First-principles data

a-In–Ga–Zn–O with cation ratio In:Ga:Zn = 3:1:2, Zn atom (bonded to 4 O; 2.26 Å from the defect) at interstitial H (charge +1; as a hydroxyl; nearest metals Zn at 2.3 Å, Zn at 2.5 Å, Zn at 2.5 Å, In at 2.6 Å and In at 2.7 Å) | r2SCAN (remark: such values missed their lab check; a learned potential made the glass; the sign means little, as η is near 1) | C_Q(⁶⁷Zn): -21.0 MHz | electric field gradient asymmetry parameter: 0.91
low-density a-InGaZnO₄ model with ρ = 5.24 g·cm⁻³, Zn atom (bonded to 5 O; 3.25 Å from the defect) at an O vacancy holding two H (charge +2; as one H on metal and a hydroxyl; the missing O was bonded to 2 Ga and 2 Zn; nearest metals Ga at 1.8 Å, Ga at 1.9 Å, Zn at 2.6 Å, Zn at 3.4 Å and Zn at 3.6 Å) | HSE06 on r2SCAN geometries (remark: such values missed their lab check; a learned potential made the glass; includes a lasting rearrangement of the glass) | C_Q(⁶⁷Zn): 8.6 MHz
amorphous Ga-Zn oxide (Ga:Zn = 1:2), Zn atom (bonded to 4 O at 1.94 to 2.04 Å), defect-free, quenched sample 1 | r2SCAN with semicore states (remark: such values missed their lab check; a learned potential made the glass) | C_Q(⁶⁷Zn): 14.1 MHz
amorphous Ga-Zn mixed oxide with a molar Ga-to-Zn ratio of 1:5, Zn atom (bonded to 4 O; 2.88 Å from the defect) at an O vacancy holding two H (charge 0; as two H on metals; the missing O was bonded to 4 Zn; nearest metals Zn at 1.7 Å, Zn at 1.8 Å, Zn at 2.8 Å, Zn at 2.9 Å and Zn at 3.7 Å) | LAK on r2SCAN geometries (remark: such values missed their lab check; a learned potential made the glass) | C_Q(⁶⁷Zn): 38.6 MHz
a-In–Ga–Zn–O with cation ratio In:Ga:Zn = 2:1:3, Zn atom (bonded to 6 O at 1.98 to 2.38 Å), defect-free, quenched sample 2 | r2SCAN with semicore states (remark: such values missed their lab check; a learned potential made the glass) | C_Q(⁶⁷Zn): 20.7 MHz
amorphous In-Ga-Zn oxide (In:Ga:Zn = 1:3:6), Zn atom (bonded to 4 O at 1.93 to 2.06 Å), defect-free, quenched sample 3 | HSE06 on r2SCAN geometries (remark: such values missed their lab check; a learned potential made the glass) | C_Q(⁶⁷Zn): 27.2 MHz
a-In–Ga–Zn–O with cation ratio In:Ga:Zn = 1:2:1, Zn atom (bonded to 5 O; to 4 O without the defect; 2.26 Å from the defect) at interstitial H (charge -1; as a hydroxyl; nearest metals Zn at 2.3 Å, Ga at 2.4 Å, Zn at 2.9 Å, In at 2.9 Å and Ga at 3.0 Å) | HSE06 on r2SCAN geometries (remark: such values missed their lab check; a learned potential made the glass; metals trap two of the electrons, and in HSE06 such forms are almost never as stable as charge +1; includes a lasting rearrangement of the glass) | C_Q(⁶⁷Zn): 32.7 MHz
a-In–Ga–Zn–O with cation ratio In:Ga:Zn = 1:3:2, Zn atom (bonded to 4 O at 1.94 to 2.01 Å), defect-free, quenched sample 4 | LAK on r2SCAN geometries (remark: such values missed their lab check; a learned potential made the glass) | C_Q(⁶⁷Zn): -12.4 MHz